DFT results

[ωB97M-V/C-PCM//B3LYP-D4] the aqueous cleavage of the Mo-O bond of MoO2(OH)-OMoO2OH (a cluster model of MoO3) by acid hydrolysis with H3O⁺, 3 further explicit waters, etchant at 1 mol/L, hydrolysis (remark: this method missed its lab check; the change with temperature is unreliable; the metal has fewer neighbors than in many solids, so may react far more easily than its film; the metal may hold too few waters; ωB97M-V's barriers on metals are below measured ones; forms with a further bridge, which can be much lower, were left out): lg(k/s⁻¹) per bond from Eyring theory at 80 °C and c(etchant) = 1 mol/L = 5.9, lg(k/s⁻¹) per bond from Eyring theory at 160 °C and c(etchant) = 1 mol/L = 5.3
[PBEsol] BaZrO₃ perovskite (2 N_O + 1 O vacancy per 8 f.u.), lowest arrangement found, stress-free, space group Pm, pseudocubic axes a ≤ b ≤ c, single domain at 0 K and fixed strain (remark: not checked against measurements; functionals disagree on whether it's polar; the cell is polar, so this may be a frozen ferroelectric's response; its symmetry isn't settled): ε_r along a between E = −1 and +1 MV/cm = 53.1, ΔP_a at E = 1 MV/cm = 4.61 μC/cm2, energy stored per unit volume at 1 MV/cm in the a direction = 1.81 J/cm³
[r²SCAN+rVV10] EtOH adsorbed on α-cristobalite SiO2(101) with 4.9 Cl per nm², coverage 0.61 per nm², intact: energy cost of deforming the surface to its adsorbed geometry = 0.07 eV, deformation energy of the adsorbate = 0.00 eV, interaction energy of the deformed adsorbate and surface = -0.54 eV, nonlocal dispersion component of E_ads = -0.25 eV
[PBEsol ΔSCF on HSE06 geometries] Hf₀.₅Zr₀.₅O₂ (orthorhombic, (100) orientation) on SiO₂ (amorphous), Si atom (bonded to 3 O at 1.62 to 2.17 Å and 1 H at 1.64 Å; bonded to the added H; 0.2 Å into the amorphous SiO2 from the interface) at an O vacancy with added 2 H (charge -2; 0.1 Å into the amorphous SiO2 from the interface) in a stack (remark: atoms' shifts narrowly missed their lab check; one small model of the interface; the alloy is an ordered stand-in; the frozen core made Si's shifts 12% too large in test molecules): defect-induced shift in the Si 2p binding energy of the same atom = -2.22 eV, Si 2p initial-state shift referenced to the same atom without the defect = -1.49 eV, final-state component of the Si 2p CLS vs. the same atom in the defect-free cell = -0.73 eV
[harmonic transition-state theory on optB88-vdW//rev-vdW-DF2] SiClN(CH₃)₂* dissociation to N(CH₃)₂* and SiCl* on the mixed Ni/Si termination of NiSi(010) (b < a < c setting) (remark: the same calculation in rev-vdW-DF2 missed its lab check on barriers): log10(k_f/s⁻¹) at 200 °C = 10.3, log10(k_f/s⁻¹) at 300 °C = 10.9, log10(k_f/s⁻¹) at 400 °C = 11.2, log10 of the reverse rate constant in s⁻¹ at 300 °C, per site at unit coverages = 11.6
[HSE06] magnesia (Fm3̄m, no. 225), S substitutional on O (S_{O}), charge +3, spin 1/2, about C1 symmetry, nucleus: S with 1 O at 1.69 Å and 6 Mg at 2.20 to 2.74 Å, part of the defect and with the most spin (remark: this charge is never the stable one; the isotropic part lacks core polarization): sulfur-33 hyperfine interaction principal value closest to zero = -17.7 MHz, intermediate-magnitude principal value of the ³³S hyperfine tensor = -18.6 MHz, largest-magnitude principal value of the ³³S hyperfine tensor = 127 MHz
[r²SCAN-D4/SMD//B3LYP-D4] reaction of the AlN model cluster Al(OH)₂(H₂O)-NHAl(OH)₂(H₂O) with HF₂⁻ and NH₄⁺ in water that breaks the Al–N bond, 3 further explicit waters, etchant at 1 mol/L, its parts already together, a path on which the metal first binds the new group (remark: this method missed its lab check; includes the metal's uptake of water; the metal may hold too few waters; forms with a further bridge, which can be much lower, were left out): Gibbs energy of activation Δ‡G for TS1 measured from the isolated reactants (formation of the Al-F bond, 25 °C) = -12.4 kJ/mol, ΔG of TS2 vs. separated reactants (Al–F formation, 25 °C) = -27.8 kJ/mol
[transition-state theory on rev-vdW-DF2//r²SCAN+rVV10] (111) surface of palladium carrying 1.0 Cl per nm² on the terrace, etch step *PdCl + *Cl → PdCl2(g) (the Pd is an adatom, and takes Cl from the terrace), 1.05 nm² cell (remark: not checked against measurements; a higher saddle may lie on the way; its electronic state is in doubt; the products lie above the transition state): log10 k for crossing the barrier at 25 °C (k in s⁻¹) = 11.5, log10 k for crossing the barrier at 250 °C (k in s⁻¹) = 12.1
[HSE06-D3(BJ)//r²SCAN+rVV10] clean monoclinic HfO₂ (1̄11) surface, reaction AlMe2Cl → AlMeCl* + Me* (dissociative adsorption), 1.31 nm² cell (remark: not checked against measurements; other bonds change too): ΔE from reactants at infinite separation to product = -2.48 eV
[TASK] near-interfacial V_O in an amorphous Al₂O₃/InGaZnO₄ bilayer, both layers amorphous, 1.2 Å into the amorphous Al2O3 from interface 1 (remark: one site in one model; the defect moves or rebonds away from this site; includes a wider rearrangement of the stack; a lower structure may be missing; the same calculation in HSE06 missed its lab check): (+2/0) charge transition level above the VBM of amorphous InGaZnO₄ = 2.41 eV
[HSE06 on r²SCAN geometries] amorphous ternary oxide containing indium and gallium in a mole ratio of 2 to 1, O atom (bonded to 3 In and 1 Ga at 1.91 to 2.63 Å), defect-free, quenched sample 8 (remark: such values missed their lab check; a learned potential made the glass): ¹⁷O NMR quadrupolar coupling parameter C_Q = 3.77 MHz
[PBEsol on HSE06 geometries] α-aluminium oxide (R3̄c, no. 167), Hf substitutional on Al next to a La substitutional on Al (Hf_{Al}–La_{Al}), charge 0, spin 1/2, about C3 symmetry, nucleus: La with 9 O at 2.16 to 2.98 Å, part of the defect, 3.0 Å from the atom with the most spin: local spin population from Voronoi analysis = 0.183 electrons
[HSE06] rutile SnO2 (P42/mnm), Al on Sn's site next to In on Sn's site, charge -1, spin 1/2, about Cs symmetry, nucleus: Sn with 6 O at 2.02 to 2.11 Å, 3.72 Å from the atom with the most spin (remark: the isotropic part lacks core polarization): isotropic component of the tin-119 hyperfine tensor = 16.1 MHz, axial component b of the tin-119 hyperfine tensor (A∥ = A_iso + 2b) = -0.41 MHz
[r²SCAN+rVV10] slab model of the tetragonal ZrO₂ (110) surface (P42/nmc, free-standing, 6 cation layers), indexed on a 3.6 × 3.6 × 5.2 Å cell, with 1 × (O replaced by 2 F) on each face per 26 Å² cell (remark: not checked against measurements; the bare film is only metastable; it may have no barrier to the lower form; only metastable): surface reaction energy for HF on the bare film, per O swapped for 2 F with H₂O eliminated (negative if downhill) = -2.739 eV, ionization potential change ΔI compared with the bare slab (bulk valence band top to vacuum level, both faces averaged) = 0.42 eV
[transition-state theory with Eckart tunneling on PW6B95-D3(BJ)//ωB97X-D3(BJ)] homogeneous gas reaction in which Mo(CH₃)₃F₃ and Al(CH₃)₃ swap ligands to yield Mo(CH₃)₄F₂ and Al(CH₃)₂F (remark: not checked against measurements; in ωB97M-V at 300 °C it's limited by collisions, so only an upper bound; overstated, as the saddle lies below the reactants): log₁₀[k_∞(100 °C)/(cm³ molec⁻¹ s⁻¹)] = -9.5, log₁₀[k_∞(200 °C)/(cm³ molec⁻¹ s⁻¹)] = -9.5, log₁₀[k_∞(300 °C)/(cm³ molec⁻¹ s⁻¹)] = -9.5, log₁₀[k_∞(400 °C)/(cm³ molec⁻¹ s⁻¹)] = -9.7
[optB88-vdW//rev-vdW-DF2] the reaction CF3C(O)O* → CF2C(O)O* + F* on Ir(100) (remark: not checked against measurements): energy change of the surface reaction, each species adsorbed on its own = -0.02 eV
[rev-vdW-DF2] antiparallel bilayer MgCl₂ sliding from AbC AcB to AbC BaC stacking, sites lettered from the bottom, anions in capitals (remark: not checked against measurements): lattice const. (fixed to the 1L value) = 3.633 angstrom, Δ(V_vac,top − V_vac,bottom) = 18.3 mV, reversible 2D polarisation P_⊥ (half the absolute change in perpendicular dipole moment per unit area) = 0.081 pC/m, theoretical shear strength for interlayer slip = 197 MPa, 2D elastic coefficient C11 for an individual layer = 41.2 N/m, 2D elastic coefficient C12 for an individual layer = 9.5 N/m
[r2SCAN] amorphous indium gallium zinc oxide with an atomic ratio of In:Ga:Zn = 2:1:3, O atom (bonded to 2 In and 2 Zn; to 2 In and 1 Zn without the defect; 2.78 Å from the defect) at interstitial H (charge -1; as a hydroxyl; nearest metals Zn at 2.2 Å, In at 2.4 Å, In at 2.6 Å, Zn at 2.7 Å and Zn at 2.8 Å) (remark: not checked against measurements; a learned potential made the glass; it may ionize in a larger cell; metals trap two of the electrons, and in HSE06 such forms are almost never as stable as charge +1; without the cell's charged background, about 0.2 eV higher per unit of positive charge; with the core hole its sign may differ): initial-state ΔBE(O 1s) vs. the O mean in the defect-free film = -0.33 eV, ΔE_B(O 1s, initial state) with respect to the same site in the defect-free cell = -0.57 eV
[r2SCAN] amorphous indium gallium zinc oxide with an atomic ratio of In:Ga:Zn = 1:1:4, Ga atom (bonded to 4 O at 1.83 to 1.88 Å) (the higher in coupling of 2 such), defect-free, quenched sample 5 (remark: such values missed their lab check; a learned potential made the glass): ⁷¹Ga quadrupole coupling constant (C_Q) = 15.2 MHz, electric field gradient asymmetry parameter = 0.28
[r²SCAN+rVV10 on rev-vdW-DF2 geometries] unmodified nickel (111), ordered monolayer of the carboxylic acid C12H24O2 (R-COOH → RCOO* + ½ H2, R = undecyl), 4.81 molecules per nm², 1 per cell (remark: this kind of calculation missed its lab check; such changes were mostly too negative): ΔΦ = -1.34 eV
[HSE06 on r²SCAN+rVV10 geometries] bilayer of ZrSSe (S-Zr-Se from the bottom) on SnS₂ in AbC BaC stacking, sites lettered from the bottom, anions in capitals, strained to a common lattice (remark: not checked against measurements): Γ-point valence band edge referenced to the upper vacuum level = -6.381 eV, contribution of layer 1 from the bottom to the valence band maximum = 0.00 %, contribution of layer 2 from the bottom to the valence band maximum = 100 %, E_CBM(M) − E_vac (top side) = -5.068 eV, contribution of layer 1 from the bottom to the conduction band minimum = 10 %, contribution of layer 2 from the bottom to the conduction band minimum = 90 %
[r²SCAN ΔSCF on r²SCAN+rVV10 geometries] bare GaN(10-10), B atom (bonded to 3 F, and to N of the surface) of intact adsorbed BF3, coverage 1.01 per nm² (remark: not checked against measurements; partly dissociated, with a bond stretched by over 18%): B 1s core-level shift with respect to B bound to 3 F atoms in gaseous BF₃ = -4.62 eV, B 1s BE shift, initial-state part (reference: B bonded to 3 F in gas-phase BF₃) = -1.67 eV, final-state relaxation contribution to the B 1s chemical shift from boron bonded to 3 fluorine atoms in the free BF₃ molecule = -2.95 eV
[r2SCAN] beryllium and titanium co-doped AlN, hexagonal BN-like polymorph with planarity enforced, 8.33% and 8.33% of cation sites respectively, stress-free, one quasi-random Al40Be4Ti4N48 cell (remark: not checked against measurements): cell length a = 3.275 angstrom, unit-cell parameter c = 4.192 angstrom
[HSE06 on r²SCAN geometries] amorphous indium gallium zinc oxide with an atomic ratio of In:Ga:Zn = 1:1:2, O atom (bonded to 1 Ga and 2 Zn; 2.87 Å from the defect) at an O vacancy (charge +2; the missing O was bonded to 1 Ga and 3 Zn; nearest metals Zn at 1.7 Å, Zn at 2.4 Å, Ga at 2.4 Å, Zn at 3.0 Å and Ga at 3.3 Å) (remark: such values missed their lab check; a learned potential made the glass; includes a lasting rearrangement of the glass): ¹⁷O NMR quadrupolar coupling parameter C_Q = 4.70 MHz